Simulation summary

Rb2NaScF6 (space group Fm-3m, No. 225) by r²SCAN → calculated band gap 7.82 eV